1. rhombohedral AgTe<sub>2</sub>Se (R3m, #160): r2SCAN+rVV10 interband ε<sub>2</sub> at 3 eV 4.7, interband ε<sub>2</sub> at 5 eV 3.0
2. orthorhombic Al<sub>3</sub>InNb<sub>12</sub> (Pmmm, #47): r²SCAN interband ε<sub>2</sub> at 0.5 eV 125, interband ε<sub>2</sub> at 0.75 eV 57, interband ε<sub>2</sub> at 1 eV 34, interband ε<sub>2</sub> at 1.25 eV 33, interband ε<sub>2</sub> at 1.5 eV 29, interband ε<sub>2</sub> at 2 eV 27
3. cubic AuPdYCa (F-43m, #216): r²SCAN interband ε<sub>2</sub> at 0.5 eV 30, interband ε<sub>2</sub> at 0.75 eV 7.5, interband ε<sub>2</sub> at 1 eV 3.7, interband ε<sub>2</sub> at 1.25 eV 3.3, interband ε<sub>2</sub> at 1.5 eV 6.3, interband ε<sub>2</sub> at 2 eV 8.3
4. orthorhombic Ni<sub>3</sub>SiP (Pmc2<sub>1</sub>, #26): r²SCAN interband ε<sub>2</sub> at 3 eV 11, interband ε<sub>2</sub> at 5 eV 9.4
5. hexagonal Zn<sub>6</sub>ZrY<sub>2</sub> (P6/mmm, #191): r²SCAN interband ε<sub>2</sub> at 0.5 eV 57, interband ε<sub>2</sub> at 0.75 eV 39, interband ε<sub>2</sub> at 1 eV 22, interband ε<sub>2</sub> at 1.25 eV 22, interband ε<sub>2</sub> at 1.5 eV 22, interband ε<sub>2</sub> at 2 eV 13
6. orthorhombic PtPdP (Pnma, #62): r²SCAN interband ε<sub>2</sub> at 0.5 eV 101, interband ε<sub>2</sub> at 0.75 eV 52, interband ε<sub>2</sub> at 1 eV 32, interband ε<sub>2</sub> at 1.25 eV 28, interband ε<sub>2</sub> at 1.5 eV 29, interband ε<sub>2</sub> at 2 eV 20
7. CaAgIn (Pnma): r²SCAN interband ε<sub>2</sub> at 3 eV 6.7, interband ε<sub>2</sub> at 5 eV 3.7
8. Y3RhIn5 (P-62m): r²SCAN interband ε<sub>2</sub> at 0.5 eV 39, interband ε<sub>2</sub> at 0.75 eV 32, interband ε<sub>2</sub> at 1 eV 26, interband ε<sub>2</sub> at 1.25 eV 18, interband ε<sub>2</sub> at 1.5 eV 18, interband ε<sub>2</sub> at 2 eV 23
9. trigonal GaIn<sub>2</sub>Ca<sub>3</sub> (P-3m1, #164): r²SCAN interband ε<sub>2</sub> at 0.5 eV 6.0, interband ε<sub>2</sub> at 0.75 eV 10, interband ε<sub>2</sub> at 1 eV 13, interband ε<sub>2</sub> at 1.25 eV 17, interband ε<sub>2</sub> at 1.5 eV 20, interband ε<sub>2</sub> at 2 eV 9.8
10. monoclinic RuSnSe (P2<sub>1</sub>/c, #14): r²SCAN interband ε<sub>2</sub> at 3 eV 17, interband ε<sub>2</sub> at 5 eV 10
11. orthorhombic AlNiFe<sub>2</sub> (Immm, #71): r²SCAN interband ε<sub>2</sub> at 3 eV 11, interband ε<sub>2</sub> at 5 eV 7.3
12. tetragonal Sn<sub>6</sub>LaSr (P4/mmm, #123): r²SCAN interband ε<sub>2</sub> at 3 eV 8.9, interband ε<sub>2</sub> at 5 eV 5.5